At the DFT-r2SCAN level, rhombohedral Sc$_4$YAl$_3$N$_8$ [R3m] shows a formation enthalpy of -1.75 eV per atom.
At the DFT-HSE06 level, BaMg6Al2 [P4/mmm] shows a N(E) within ~0.2 eV of E$_F$ of 0.343 states/eV per atom.
At the WC level, orthorhombic Ca$_2$CdTe$_2$S [Immm] shows a formation enthalpy of -1.35 eV per atom.
According to r2SCAN+D3(BJ), BaAgPO4 [I-4] has an atomic volume of 18.5 Å³ per atom.
At the MACE-MPA-0 (machine-learned potential) level, Sr8BaLaZn2 [I4/mmm] shows a Hill shear modulus of 9.63 GPa, an E$_{Hill}$ of 24.42 GPa, a frequency of the highest optical mode at Γ in the computed cell of 108.3 cm-1, an energy of mixing ΔE$_{mix}$ (reference states: Sr$_4$LaZn and Sr$_4$BaZn, both in space group P4/mmm) of 16.25 meV/atom, a Poisson's ratio (Hill) of 0.268 and a speed of sound (longitudinal, polycrystalline) of 2.964 km s⁻¹.
According to SOGGA, tetragonal RhAu$_2$Zn$_3$ [P4/mmm] has an atomic volume of 14.4 Å³ per atom.
According to DFT-r2SCAN, orthorhombic Ba$_2$Mg$_3$CdGe$_4$ [C222] has a N(E) within ~0.4 eV of E$_F$ of 0.279 states/eV per atom, a Hill shear modulus of 37.65 GPa, an E$_{Hill}$ of 90.03 GPa, a frequency of the highest optical mode at Γ in the computed cell of 272.9 cm-1, an energy of mixing ΔE$_{mix}$ (reference states: BaMg$_2$Ge$_2$ and BaCd$_2$Ge$_2$, both in space group I4/mmm) of -7.598 meV/atom and a Poisson's ratio (Hill) of 0.195.
According to DFT-r2SCAN, monoclinic Ni$_2$Cu$_3$ [C2/m] has a room-temperature resistivity of 3.6 μΩ-cm.
According to DFT-r2SCAN, In2BP3 [I-4m2] (+3% uniaxial strain along [001]) has an elastic strain energy of 6.904 meV/atom and a uniaxial normal stress (compression negative) of 3.765 GPa.
At the HSE03 level, rhombohedral LaNiCuGa [R3m] shows a bulk modulus K of 80 GPa.
At the DFT-PBEsol level, orthorhombic iron monoboride [Cmcm] ((001) biaxial strain, ε = +1.2%) (remark: without LO-TO splitting) shows a maximum zone-center phonon frequency (no LO-TO splitting) of 760 cm-1.
At the DFT-PBEsol level, Ba2ZrGeO6 [Fm-3m] shows a formation enthalpy of -2.87 eV per atom.